According to ωB97X-D3(BJ), gaseous AsCl (name: arsenic monochloride) has a As-Cl distance of 2.140 Å.

At the ωB97X-D3(BJ) level, gaseous AsClBr⁺ (singlet, cation of: bromochloroarsenic) shows a As-Cl distance of 2.065 Å, a As-Br distance of 2.204 Å and a Br-As-Cl angle of 103 degrees.

At the ωB97X-D3(BJ) level, gaseous AsCl3 (name: arsenic trichloride) shows a As-Cl distance (center to ligand) of 2.157 Å and a Cl-As-Cl angle of 99 degrees.

At the ωB97X-D3(BJ) level, gaseous AsCl2(SMe) (name: dichloro(methanethiolato)arsine) shows a As-Cl distance (center to ligand) of 2.176 Å, a As-S distance of 2.191 Å, a Cl-As-Cl angle of 97 degrees, a smallest Cl-As-S angle of 100 degrees and a largest Cl-As-S angle of 101 degrees.